Compound & Case & Functional & Remark & Share of the conduction band edge on Si [%] & Spin splitting of the conduction band edge (minority minus majority) [eV] \\
\hline
InAlP2 (P-4m2) with Si on 6.25% of the P sites (1.4×10²¹ cm⁻³) & ordered alloy, periodic array of neutral dopants, at the undoped r2SCAN lattice, no spin-orbit coupling & LAK on r2SCAN geometries & not checked against measurements & 1.3 & 0.021 \\